First-principles data

| Compound | Symmetry | Case | Theory | Volume [Å³ per atom] |
|---|---|---|---|---|
| Rb2Mg8YLuSb8 | C2/m | +1% biaxial strain in the (001) plane | PBEsol | 29 |